First-principles data

| compound | system | theory | remark | result |
|---|---|---|---|---|
| amorphous SiO₂ with a surface OH concentration of 4.1 × 10¹⁴ cm⁻² | etch step (*O)3SiF + HF(g) → (*O)2SiF2 + *OH (HF breaking the Si-O back bond, with a neighbouring group of the surface as the proton's relay), initial first coordination shell of one Si: F at 1.59 Å and O at 1.60, 1.63, 1.63 Å, in-plane cell area 1.45 nm² | rev-vdW-DF2//r²SCAN+rVV10 | r2SCAN+rVV10 missed its lab check on barriers; one patch of a glass that a learned potential made; one site of one small amorphous model; the reference surface relaxed to a lower form; the surface is metastable, as it has a lower form | activation barrier (from the adsorbed state) 1.63 eV; transition-state energy (relative to the separated reactants) 1.04 eV; reverse barrier 2.42 eV |
| amorphous InGaZnO₄ quenched at 270 K/ps | O atom (bonded to 3 Ga; 2.78 Å from the defect) at an O vacancy holding one H (charge +1; as H on metal; the missing O was bonded to 1 In, 1 Ga and 2 Zn; nearest metals Ga at 1.9 Å, In at 2.2 Å, Zn at 2.3 Å, Zn at 2.5 Å and Zn at 3.6 Å) | r2SCAN | such values missed their lab check; a learned potential made the glass; includes a lasting rearrangement of the glass | quadrupole coupling C_Q of ¹⁷O 5.05 MHz; field-gradient asymmetry η 0.29 |